Ca3Mg4La (P4/mmm) | PBEsol | elastic constant C33 30.34 GPa | elastic constant C44 25.58 GPa | Poisson's ratio (Hill average) 0.330
MnFe5 (No. 191) | HSE06 | elastic constant C33 600.3 GPa | elastic constant C44 138.6 GPa | highest zone-centre vibration of the computed cell 354.5 cm⁻¹ | Poisson's ratio (Hill average) 0.274 | longitudinal speed of sound in a polycrystal 7.772 km/s | transverse speed of sound in a polycrystal 4.334 km/s
TaIrCo (No. 194) | GAM | elastic constant C33 565.2 GPa | elastic constant C44 113.0 GPa | Poisson's ratio (Hill average) 0.271
ZrNb2WN4 (No. 156) | PBEsol | elastic constant C33 564.3 GPa | elastic constant C44 165.0 GPa | Poisson's ratio (Hill average) 0.276 | longitudinal speed of sound in a polycrystal 7.428 km/s | transverse speed of sound in a polycrystal 4.132 km/s | elastic Debye temperature 623.7 K
Ti4CrGe3 (No. 140) | r2SCAN | elastic constant C33 307.1 GPa | elastic constant C44 67.87 GPa | Poisson's ratio (Hill average) 0.269 | longitudinal speed of sound in a polycrystal 6.542 km/s | transverse speed of sound in a polycrystal 3.679 km/s | elastic Debye temperature 494.0 K
NbW2Ge2Si4 (No. 107) | PBEsol | elastic constant C33 452.0 GPa | elastic constant C44 193.9 GPa | Poisson's ratio (Hill average) 0.179 | longitudinal speed of sound in a polycrystal 6.726 km/s | transverse speed of sound in a polycrystal 4.207 km/s | elastic Debye temperature 569.8 K
Ba2AuP (R3m) | PBEsol | elastic constant C33 46.09 GPa | elastic constant C44 16.91 GPa | Poisson's ratio (Hill average) 0.296 | longitudinal speed of sound in a polycrystal 2.811 km/s | transverse speed of sound in a polycrystal 1.514 km/s | elastic Debye temperature 154.1 K
Sc4HfNi5 (No. 123) | PBEsol | elastic constant C33 196.8 GPa | elastic constant C44 51.54 GPa | Poisson's ratio (Hill average) 0.314 | longitudinal speed of sound in a polycrystal 5.242 km/s | transverse speed of sound in a polycrystal 2.731 km/s | elastic Debye temperature 366.1 K